Computed values

formula, system, functional, remark, result
a-InGaO (In:Ga = 1:5), "Ga atom (bonded to 4 O; to 5 O without the defect; 3.69 Å from the defect) at an O vacancy (charge +2; the missing O was bonded to 1 In and 2 Ga; nearest metals Ga at 2.5 Å, In at 2.7 Å, In at 3.4 Å, Ga at 3.6 Å and Ga at 3.7 Å)", DFT (r2SCAN), such values missed their lab check; a learned potential made the glass; includes a lasting rearrangement of the glass, quadrupole coupling C_Q of ⁷¹Ga -26.4 MHz; field-gradient asymmetry η 0.80
amorphous form of Ga₂O₃, "Ga atom (bonded to 4 O; 2.88 Å from the defect) at interstitial H (charge -1; as a hydroxyl; nearest metals Ga at 2.4 Å, Ga at 2.4 Å, Ga at 2.9 Å, Ga at 3.3 Å and Ga at 3.4 Å)", HSE06 on r2SCAN geometries, such values missed their lab check; a learned potential made the glass; metals trap two of the electrons; includes a lasting rearrangement of the glass, quadrupole coupling C_Q of ⁷¹Ga 14.3 MHz
amorphous Ga-Zn oxide (Ga:Zn = 1:1), "Ga atom (bonded to 4 O; 3.67 Å from the defect) at interstitial H (charge -1; as a hydroxyl; nearest metals Ga at 2.5 Å, Ga at 2.6 Å, Zn at 2.6 Å, Zn at 2.9 Å and Zn at 3.4 Å)", HSE06 on r2SCAN geometries, such values missed their lab check; a learned potential made the glass; metals trap two of the electrons; includes a lasting rearrangement of the glass, quadrupole coupling C_Q of ⁷¹Ga 17.0 MHz
a-In–Ga–Zn–O with cation ratio In:Ga:Zn = 1:4:1, "Ga atom (bonded to 4 O; to 5 O without the defect; 2.39 Å from the defect) at an O vacancy holding two H (charge +2; as one H on metal and a hydroxyl; the missing O was bonded to 3 Ga and 1 Zn; nearest metals Ga at 1.8 Å, Ga at 2.0 Å, Ga at 2.4 Å, Zn at 2.7 Å and Ga at 3.5 Å)", LAK on r2SCAN geometries, such values missed their lab check; a learned potential made the glass, quadrupole coupling C_Q of ⁷¹Ga 11.3 MHz
a-GaZnO (Ga:Zn = 2:1), "Ga atom (bonded to 4 O; 3.77 Å from the defect) at an O vacancy (charge +2; the missing O was bonded to 2 Ga and 1 Zn; nearest metals Ga at 2.0 Å, Ga at 2.3 Å, Zn at 2.5 Å, Ga at 3.1 Å and Ga at 3.4 Å)", DFT (r2SCAN), "such values missed their lab check; a learned potential made the glass; includes a lasting rearrangement of the glass; the sign means little, as η is near 1", quadrupole coupling C_Q of ⁷¹Ga 20.3 MHz; field-gradient asymmetry η 0.94
amorphous Ga-Zn oxide (Ga:Zn = 5:1), "Ga atom (bonded to 6 O at 1.89 to 2.19 Å) (the higher in coupling of 2 such), defect-free, quenched sample 6", HSE06 on r2SCAN geometries, such values missed their lab check; a learned potential made the glass, quadrupole coupling C_Q of ⁷¹Ga 25.8 MHz
a-InGaO (In:Ga = 2:1), "Ga atom (bonded to 4 O; 3.68 Å from the defect) at interstitial H (charge +1; as a hydroxyl; nearest metals In at 2.5 Å, In at 2.7 Å, Ga at 2.7 Å, In at 2.7 Å and In at 2.9 Å)", LAK on r2SCAN geometries, such values missed their lab check; a learned potential made the glass, quadrupole coupling C_Q of ⁷¹Ga 24.0 MHz
a-In–Ga–Zn–O with cation ratio In:Ga:Zn = 2:3:1, "Ga atom (bonded to 5 O; 2.50 Å from the defect) at an O vacancy with one H 6.0 Å away (charge -1; as H on metal; the missing O was bonded to 1 In and 2 Ga; the metals nearest to the vacant site are In at 2.0 Å, Zn at 2.3 Å, Ga at 2.5 Å, Ga at 3.0 Å and In at 3.1 Å)", HSE06 on r2SCAN geometries, "such values missed their lab check; a learned potential made the glass; it may ionize in a larger cell; metals trap two of the electrons, and in HSE06 such forms are almost never as stable as charge +1", quadrupole coupling C_Q of ⁷¹Ga 15.0 MHz
a-InGaO (In:Ga = 1:2), "Ga atom (bonded to 5 O; 1.99 Å from the defect) at an O vacancy with one H 3.4 Å away (charge +1; as H on metal; the missing O was bonded to 1 In and 3 Ga; the metals nearest to the vacant site are Ga at 1.8 Å, Ga at 2.0 Å, Ga at 2.2 Å, In at 2.7 Å and Ga at 3.3 Å)", HSE06 on r2SCAN geometries, "such values missed their lab check; a learned potential made the glass; the sign means little, as η is near 1", quadrupole coupling C_Q of ⁷¹Ga -26.1 MHz